## the gas-phase dissociation CoF(NH2) → Co(NH2) + F
r2SCAN-D4//ωB97X-D3(BJ) results
remark: not checked against measurements; an electronic state is unsure
dissociation energy at 0 K: 5.50 eV

## the gas-phase dissociation ScF → Sc + F
r2SCAN-D4//ωB97X-D3(BJ) results
remark: not checked against measurements
dissociation energy at 0 K: 6.53 eV

## gas-phase dissociation WO2Me2 → WO2Me + CH3
r2SCAN-D4//ωB97X-D3(BJ) results
remark: not checked against measurements
dissociation energy at 0 K: 3.41 eV

## dissociation of SbO(OH) into Sb(OH) and O in the gas phase
ωB97M-V//ωB97X-D3(BJ) results
remark: not checked against measurements
dissociation energy at 0 K: 4.70 eV